Within PBE0-D3(BJ)//ωB97X-D3(BJ), the gas-phase dissociative ionization e⁻ + IrCp(C2H4)2 → Ir(C2H4)2 + Cp⁺ + 2 e⁻ (remark: not checked against measurements) is found to have a thermochemical reaction threshold ΔE(0 K) of 11.99 eV.
Within CCSD(T)//ωB97X-D3(BJ), the gas-phase dissociative ionization e⁻ + ZnMe(OMe) → ZnMe⁺ + OCH3 + 2 e⁻ (remark: not checked against measurements) is found to have a thermochemical reaction threshold ΔE(0 K) of 11.13 eV.
the gas-phase dissociative ionization e⁻ + disilazane → SiH3NH⁺ (rearranged) + SiH3 + 2 e⁻ was studied in PBE0-D3(BJ)//ωB97X-D3(BJ) (remark: not checked against measurements), where its thermochemical reaction threshold ΔE(0 K) equals 10.33 eV.
dissociative electron ionisation of an isolated IrH(CO)2 molecule giving neutral Ir(CO)2, H⁺ and 2 outgoing electrons was studied in B2GP-PLYP-D3(BJ)//ωB97X-D3(BJ) (remark: not checked against measurements; includes a large, rough spin-orbit shift), where its thermochemical reaction threshold ΔE(0 K) equals 16.34 eV.
the gas-phase dissociative ionization e⁻ + MgCpBr → MgCp⁺ + Br + 2 e⁻ was studied in r2SCAN-D4//ωB97X-D3(BJ) (remark: not checked against measurements), where its thermochemical reaction threshold ΔE(0 K) equals 10.88 eV.
the gas-phase dissociative ionization e⁻ + MoO2Cl2(py) → MoO2Cl(py) + Cl⁺ + 2 e⁻ (py: pyridine) was studied in B2GP-PLYP-D3(BJ)//ωB97X-D3(BJ) (remark: not checked against measurements), where its thermochemical reaction threshold ΔE(0 K) equals 16.41 eV.
Within ωB97M-V//ωB97X-D3(BJ), the reaction ZnFBr(g) + e⁻ → ZnF(g) + Br⁻(g) (remark: not checked against measurements) is found to have a thermochemical reaction threshold ΔE(0 K) of 0.56 eV.
the gas-phase dissociative ionization e⁻ + SnMe3(OSiH3) → SnMe3⁺ + SiH3O + 2 e⁻ was studied in r2SCAN-D4//ωB97X-D3(BJ) (remark: not checked against measurements), where its thermochemical reaction threshold ΔE(0 K) equals 10.56 eV.
Within ωB97M-V//ωB97X-D3(BJ), the gas-phase ion-pair formation e⁻ + Ga(C5Me5)Me → Ga(C5Me5)⁺ + CH3⁻ + e⁻ (remark: not checked against measurements; a structure keeps a stray imaginary mode) is found to have a thermochemical reaction threshold ΔE(0 K) of 7.45 eV.
Within PBE0-D3(BJ)//ωB97X-D3(BJ), the gas-phase electron–POBr3 collision process yielding the PBr3⁺ fragment ion, a neutral O atom and 2 free electrons (remark: not checked against measurements) is found to have a thermochemical reaction threshold ΔE(0 K) of 14.18 eV.
the gas-phase dissociative electron attachment e⁻ + P(iPr)Cl2 → P(iPr)Cl⁻ + Cl was studied in r2SCAN-D4//ωB97X-D3(BJ) (remark: not checked against measurements), where its thermochemical reaction threshold ΔE(0 K) equals 2.33 eV.
Within ωB97M-V//ωB97X-D3(BJ), the gas-phase dissociative electron attachment e⁻ + CuCp2 → CuCp⁻ + Cp (remark: not checked against measurements; a structure keeps a stray imaginary mode) is found to have a thermochemical reaction threshold ΔE(0 K) of 1.16 eV.
Within B2GP-PLYP-D3(BJ)//ωB97X-D3(BJ), the gas-phase dissociative electron attachment e⁻ + Mo(NtBu)Br2 → MoBr2⁻ + NtBu (remark: not checked against measurements) is found to have a thermochemical reaction threshold ΔE(0 K) of 2.76 eV.
Within CCSD(T)//ωB97X-D3(BJ), the gas-phase ion-pair formation e⁻ + GaH2(PH3) → GaH2⁻ + PH3⁺ + e⁻ (remark: not checked against measurements) is found to have a thermochemical reaction threshold ΔE(0 K) of 9.08 eV.
the gas-phase dissociative electron attachment e⁻ + TaO2Cl → TaOCl⁻ + O was studied in B2GP-PLYP-D3(BJ)//ωB97X-D3(BJ) (remark: not checked against measurements), where its thermochemical reaction threshold ΔE(0 K) equals 5.26 eV.
Within ωB97M-V//ωB97X-D3(BJ), the gas-phase dissociative ionization e⁻ + Ti(iPr)(OMe)3 → Ti(iPr)(OMe)2 + OCH3⁺ (rearranged) + 2 e⁻ (remark: not checked against measurements) is found to have a thermochemical reaction threshold ΔE(0 K) of 11.47 eV.
Within B2GP-PLYP-D3(BJ)//ωB97X-D3(BJ), dissociative ionization of gaseous Sn(SiH3)2 by electron impact to give Sn(SiH3) + SiH3⁺ + 2 e⁻ (remark: not checked against measurements) is found to have a thermochemical reaction threshold ΔE(0 K) of 10.25 eV.
the gas-phase dissociative ionization e⁻ + CuF → Cu + F⁺ + 2 e⁻ was studied in CCSD(T)//ωB97X-D3(BJ) (remark: not checked against measurements), where its thermochemical reaction threshold ΔE(0 K) equals 21.58 eV.
the gas-phase dissociative ionization e⁻ + Ru(EtCp)Me(CO)2 → Ru(EtCp)(CO)2 + CH3⁺ + 2 e⁻ was studied in B2GP-PLYP-D3(BJ)//ωB97X-D3(BJ) (remark: not checked against measurements), where its thermochemical reaction threshold ΔE(0 K) equals 12.19 eV.
the gas-phase ion-pair formation e⁻ + IrCp(thf) → Ir(thf)⁺ (rearranged) + Cp⁻ + e⁻ (thf: tetrahydrofuran) was studied in r2SCAN-D4//ωB97X-D3(BJ) (remark: not checked against measurements; a ground state's spin is unsure), where its thermochemical reaction threshold ΔE(0 K) equals 6.69 eV.
Within ωB97M-V//ωB97X-D3(BJ), the gas-phase electron-impact dissociative ionization e + CHF=CH → C2H2⁺ + F + 2e (parent molecule: 2-fluorovinyl radical) (remark: not checked against measurements) is found to have a thermochemical reaction threshold ΔE(0 K) of 13.13 eV.
the gas-phase dissociative electron attachment e⁻ + iPr-fmd → (CH3)2CHNCHN⁻ + iPr (parent molecule: the neutral radical of the N,N'-diisopropylformamidinato ligand) was studied in r2SCAN-D4//ωB97X-D3(BJ) (remark: not checked against measurements), where its thermochemical reaction threshold ΔE(0 K) equals 1.09 eV.
the gas-phase dissociative ionization e⁻ + FeCl2(CO)4 → FeCl2(CO)3⁺ + CO + 2 e⁻ was studied in B2GP-PLYP-D3(BJ)//ωB97X-D3(BJ) (remark: not checked against measurements; a ground state's spin is unsure), where its thermochemical reaction threshold ΔE(0 K) equals 9.52 eV.
Within CCSD(T)//ωB97X-D3(BJ), dissociative electron ionisation of an isolated PtOCl molecule giving neutral PtCl, O⁺ and 2 outgoing electrons (remark: not checked against measurements; a large triples correction; a ground state's spin is unsure) is found to have a thermochemical reaction threshold ΔE(0 K) of 17.58 eV.
Within r2SCAN-D4//ωB97X-D3(BJ), the gas-phase dissociative electron attachment e⁻ + SiCl2(SMe) → SiCl(SMe)⁻ + Cl (remark: not checked against measurements) is found to have a thermochemical reaction threshold ΔE(0 K) of 2.05 eV.
Within ωB97M-V//ωB97X-D3(BJ), the gas-phase ion-pair dissociation e⁻ + GeBr2 → GeBr⁺ + Br⁻ + e⁻ (remark: not checked against measurements) is found to have a thermochemical reaction threshold ΔE(0 K) of 7.36 eV.
the gas-phase ion-pair dissociation e⁻ + SnCl2(NH2)2 → SnCl(NH2)2⁺ + Cl⁻ + e⁻ was studied in ωB97M-V//ωB97X-D3(BJ) (remark: not checked against measurements), where its thermochemical reaction threshold ΔE(0 K) equals 7.48 eV.
Within PBE0-D3(BJ)//ωB97X-D3(BJ), the gas-phase ion-pair dissociation e⁻ + SeOBr → SeBr⁺ + O⁻ + e⁻ (remark: not checked against measurements) is found to have a thermochemical reaction threshold ΔE(0 K) of 11.54 eV.
the gas-phase ion-pair formation e⁻ + SeH(tBu) → Se(tBu)⁺ + H⁻ + e⁻ was studied in PBE0-D3(BJ)//ωB97X-D3(BJ) (remark: not checked against measurements), where its thermochemical reaction threshold ΔE(0 K) equals 10.87 eV.
Within CCSD(T)//ωB97X-D3(BJ), the gas-phase ion-pair process e⁻ + B(NH2)2 → B(NH2)⁺ + NH2⁻ + e⁻ (remark: not checked against measurements) is found to have a thermochemical reaction threshold ΔE(0 K) of 12.14 eV.
Within ωB97M-V//ωB97X-D3(BJ), the gas-phase dissociative electron attachment e⁻ + MoCpCl(CO)3 → MoCp(CO)3 + Cl⁻ (remark: not checked against measurements) is found to have a thermochemical reaction threshold ΔE(0 K) of -0.40 eV.
Within B2GP-PLYP-D3(BJ)//ωB97X-D3(BJ), the gas-phase dissociative ionization e⁻ + TiOF → TiO⁺ + F + 2 e⁻ (remark: not checked against measurements) is found to have a thermochemical reaction threshold ΔE(0 K) of 12.60 eV.